| compound | system | functional | remark | defect transition energy (+2/0) measured upward from the top of the β-Ga₂O₃ valence band [eV] |
|---|---|---|---|---|
| oxygen vacancy close to the interface between amorphous SiO₂ and (010) β-Ga₂O₃ | 0.8 Å into the β-Ga2O3 from interface 1, at a site bonded to 2 Ga + 1 Si | r2SCAN meta-GGA | one site in one model; includes a wider rearrangement of the stack; the same calculation in HSE06 missed its lab check | 2.06 |